First-principles data

Within DFT (PBEsol), InGaAl2Sb4 in Pmm2, orthorhombic is found to have an a-axis lattice constant of 4.414 angstrom, a unit cell dimension b of 4.418 angstrom and a c of 12.47 angstrom.